With r2SCAN meta-GGA, we obtain for Pd2InF8 [C2/m] an a-axis lattice constant of 9.039 Å, a b lattice parameter of 6.858 Å and a unit-cell parameter c of 4.909 Å. Calculations on Zr4C2SbS [P-6m2] with r2SCAN meta-GGA yield an a-axis lattice constant of 3.438 Å, a unit-cell parameter c of 13.11 Å, a density of 6.717 g/cm^3, a mean nearest-neighbour distance of 2.463 Å and a shortest interatomic distance of 2.329 Å. Calculations on tetragonal CrIr [P4/mmm, tetragonal] with HISS yield a density of states within about 0.2 eV of the Fermi energy of 0.450 states/eV per atom and a ⟨v_F⟩ of 7.385 10⁵ m/s. Calculations on tetragonal La2Ir4CuAs3 [P-4m2, tetragonal] with r²SCAN+D3(BJ) yield a density of states within about 0.4 eV of the Fermi energy of 0.398 states/eV per atom. With HSE06 hybrid DFT, we obtain for a neutral Mo vacancy (site 5 of 5) in Mo12PtSi3 [Pmmm] (32-atom cell, from the pure elements) (remark: doubtful: it includes the strain energy of another functional's geometry) an E_f of 3.09 eV. Calculations on a Ge-for-Si substitution (Ge_Si) in monoclinic CaZrSi2O7 [C2, monoclinic] (1 in 6) with r²SCAN+rVV10 yield a computed width of the largest electronic gap close to E_F of 5.337 eV and a computed occupied-unoccupied gap of 5.337 eV. Calculations on the tetragonal In8Sn(110) surface [I4/mmm, tetragonal] (20.4 Å film) with r2SCAN meta-GGA yield a γ_surf of 0.40 J/m². With r2SCAN meta-GGA, we obtain for an As-for-Te substitution (As_Te) (site 1 of 2) in monoclinic ordered PbSe0.625Te0.375 [C2/m, monoclinic] (1 in 9) an a-axis lattice constant of 7.665 Å, a b lattice parameter of 4.444 Å, a unit-cell parameter c of 29.26 Å, a doped-site bond distance d_avg, averaged over the 6 nearest neighbours of 2.997 Å and a relative change in volume per atom of -1.198 %.